DFT results

Crystal	Space group	Case	Method	Result
GaAlN2	P4/nmm	at 4 GPa	DFT-HSE06	theoretical minimum direct band gap 3.809 eV
trigonal Al₄NAs₂P	P3m1, #156	-	DFT-HSE06	second-order elastic constant C13 53.90 GPa; second-order elastic constant C33 198.0 GPa; second-order elastic constant C44 39.82 GPa; Poisson's ratio νH in the Hill approximation 0.339; empirically predicted hardness HV 5.043 GPa; polycrystalline P-wave velocity 6.418 km/s